Calculated properties

Formula & Space group & Case & Theory & Result \\
\hline
In5As4Sb & R3m, rhombohedral & - & DFT-r2SCAN & V/N 29.8 Å3/atom \\
TlCl2Br & Cm, monoclinic & 4.5 GPa & SevenNet-l3i5+D3(BJ) (machine-learned potential) & minimum optical phonon frequency ω_min at the Γ point (imaginary modes negative) 31.98 cm⁻¹ \\